Simulation summary

In experiments on PtCdF6 (R-3), the density is 6.28 g/cm³ (LiSbF6 type, powder). With r²SCAN, we obtain for PtCdF$_6$ (R$\bar{3}$, No. 148) a calculated density of 6.343 g/cm3.
With r²SCAN, we obtain for ordered Hg$_{0.75}$Zn$_{0.25}$S$_{0.5}$Te$_{0.5}$ (Pmm2, No. 25) a calculated density of 7.127 g/cm3, a ⟨d$_{NN}$⟩ of 2.610 Å, a lattice parameter along the a axis of 4.307 Å, a unit-cell parameter b of 4.368 Å and an average nearest-neighbor distance at the 4-coordinate Hg site of 2.700 Å.
Calculations on ZnCuIrSr (R3m, No. 160) with r²SCAN yield a calculated density of 8.000 g/cm3, a ⟨d$_{NN}$⟩ of 2.609 Å, a lattice parameter along the a axis of 4.315 Å, a c-axis length of 15.78 Å and an average nearest-neighbor distance at the 6-coordinate Ir site of 2.537 Å.
With r²SCAN, we obtain for Sn$_8$Pt$_3$Ir (Pm$\bar{3}$m, No. 221) a calculated density of 10.74 g/cm3, a ⟨d$_{NN}$⟩ of 2.774 Å, a lattice parameter along the a axis of 6.440 Å, a mean interatomic distance between platinum and its 8 nearest neighbouring atoms of 2.796 Å and a mean interatomic distance between iridium and its 8 nearest neighbouring atoms of 2.766 Å.
With r²SCAN, we obtain for Ge$_3$Se (Cmcm, No. 63) a calculated density of 5.979 g/cm3, a ⟨d$_{NN}$⟩ of 2.658 Å, a lattice parameter along the a axis of 3.415 Å, a unit-cell parameter b of 9.963 Å, a c-axis length of 9.692 Å and a Ge-site bond distance averaged over the first neighbor shell of 3.080 Å.
With r²SCAN, we obtain for PdPtGe (P4/nmm) a calculated density of 13.04 g/cm3, a ⟨d$_{NN}$⟩ of 2.442 Å, a lattice parameter along the a axis of 3.862 Å, a c-axis length of 6.392 Å and an average nearest-neighbor distance at the 8-coordinate Pt site of 2.637 Å.
With r2SCAN+D3(BJ), we obtain for PdSn$_2$TeS$_4$Se (P1, No. 1) a calculated density of 5.311 g/cm3, a ⟨d$_{NN}$⟩ of 2.483 Å, a lattice parameter along the a axis of 6.387 Å, a unit-cell parameter b of 6.399 Å, a c-axis length of 6.976 Å and an average nearest-neighbor distance at the 6-coordinate Sn site of 2.647 Å.
With r²SCAN, we obtain for Ti$_2$HfGeC$_4$ (P3m1, No. 156) a calculated density of 6.086 g/cm3, a ⟨d$_{NN}$⟩ of 2.026 Å, a lattice parameter along the a axis of 3.414 Å, a c-axis length of 10.67 Å and an average nearest-neighbor distance at the 4-coordinate Ge site of 2.035 Å.